1. VOBr (Pmmn), sheet, 2 layers: PBE+D3(BJ) cleavage energy 0.3 J/m²
2. orthorhombic TaRhTe$_{4}$ (Pmn2$_{1}$), nanosheet, number of layers: 1: PBE+D3(BJ) cleavage energy 0.6 J/m²
3. monoclinic SnPtS$_{2}$Se$_{2}$ (P2/m), nanosheet, 2 ML: PBE+D3(BJ) cleavage energy 0.4 J/m²
4. trigonal PtSSe (P$\bar{3}$m1), nanosheet, 4 ML: PBE+D3(BJ) cleavage energy 0.6 J/m²
5. rhombohedral InSbSeTe$_{2}$ (R3m), nanosheet, number of layers: 1: PBE+D3(BJ) cleavage energy 0.5 J/m²
6. monoclinic MoSSe (Cm), nanosheet, number of layers: 1: PBE+D3(BJ) cleavage energy 0.5 J/m²
7. trigonal HfZrSnSe$_{6}$ (P312), nanosheet, 2 ML: PBE+D3(BJ) cleavage energy 0.4 J/m²
8. ZrPI (P3m1), sheet, 3 layers: PET-OMat-S+D3(BJ) (machine-learned potential) cleavage energy 0.5 J/m²
9. trigonal AsI$_{3}$ (P$\bar{3}$1m), nanosheet, 3 ML: PBE+D3(BJ) cleavage energy 0.2 J/m²
10. trigonal Hf$_{3}$Se$_{5}$S (P31m), nanosheet, 2 ML: rev-vdW-DF2 cleavage energy 0.3 J/m²
11. monoclinic TiSnS$_{2}$Se$_{2}$ (Pm), nanosheet, number of layers: 1: DFT (LDA) (remark: doubtful: it includes the strain energy of another functional's geometry) cleavage energy 0.3 J/m²
12. rhombohedral GeBiSbTe4 (R3m), 2D sheet, 1-layer slab: optB88-vdW cleavage energy 0.4 J/m²
13. ZrSnSe4 (P2/m), sheet, 2 layers: PBE+D3(BJ) cleavage energy 0.4 J/m²
14. monoclinic TiSn$_{2}$Se$_{6}$ (C2/m), nanosheet, number of layers: 1: PBE+D3(BJ) cleavage energy 0.4 J/m²
15. Ti2CTe2 (I4/mmm), sheet, 2 layers: DFT (LDA) cleavage energy 0.3 J/m²
16. BiSbSe2Te (R3m), sheet, 1 layer: PBE+D3(BJ) cleavage energy 0.4 J/m²